Calculated properties

Crystal, Space group, Functional, Average distance between Sb and its 3 nearest neighbours [Å], Average distance between Bi and its 3 nearest neighbours [Å]
BiSb3S6, Cm, r2SCAN+D3(BJ), 2.562, 2.599